Computed values

rutile tin dioxide, Tc atom occupying a Sn lattice site (TcSn), lowest-energy configuration for each charge state by DFT (r2SCAN) (remark: the supercell may bias an open shell's anisotropy; not checked against measurements) => strain derivative of the defect formation energy, dE_f/dε, for biaxial tension in the (001) plane, q = +2, E<sub>F</sub> at the VBM 104 meV/%, strain derivative of the defect formation energy under uniaxial tension along [100], charge state +2, Fermi level at the VBM 21 meV/%